First-principles data

compound & space group & system & method & calculated band gap [eV] \\
\hline
HgZn₃Se₂Te₂ & Pmm2, #25 & uniaxially strained by +0.5% along [100] & PBEsol+D3(BJ) & 0.3 \\